Simulation summary

At the LDA level, MgGeO₂ (P4mm) shows an electron band mass of 0.78 mₑ.
At the GGA-PBE level, Cs₂AgBiIBr₅ (I4mm) (at 2 GPa) shows an electron band mass of 0.27 mₑ.
At the GGA-PBE level, Ba₂ZrTiO₆ (Pmm2) (+1.5% shear strain between [001] and [100]) (remark: doubtful: the cells may differ in a second way, such as a distortion that only some of them made, so their differences needn't come from the stated change) shows an electron band mass of 0.74 mₑ.
According to GGA-PBEsol, a 2D sheet of ZrPtS₂Se₂ (+1.5% biaxial strain in its plane) has an electron band mass of 0.41 mₑ.